First-principles data

revTPSS run on Ga6N3P2As (P3m1), -2.4% biaxial strain in the (0001) plane finished: N(E) within ~0.4 eV of EF = 0.087 states/eV per atom
hybrid DFT (HSE06) run on titanium dioxide (anatase) finished: calculated smallest direct gap = 3.915 eV [expt.: smallest direct gap 3.5 eV (anatase)]
DFT-PBE run on gallium selenide, two-dimensional crystal finished: E_vac − E_CBM = 4.00 eV
DFT (LDA) run on monoclinic HfGe2SiO8 (C2/m, no. 12) finished: calculated bandgap = 2.54 eV
DFT-PBEsol run on monoclinic MoV3O8 (C2/m, no. 12) finished: volume = 10.0 Å³/atom
DFT-PBEsol run on trigonal AlGa2N3 (P3m1, no. 156) (remark: doubtful: it includes the strain energy of another functional's geometry) finished: E_form = -0.83 eV atom⁻¹
SevenNet-l3i5 (machine-learned potential) run on bcc silver finished: single-crystal elastic constant C11 = 78.25 GPa, single-crystal elastic constant C12 = 89.55 GPa, single-crystal elastic constant C44 = 43.86 GPa
HSE06@PBE run on InNbO4 (Cmmm), +3.6% biaxial strain in the (010) plane, other dimensions held finished: calculated bandgap = 3.75 eV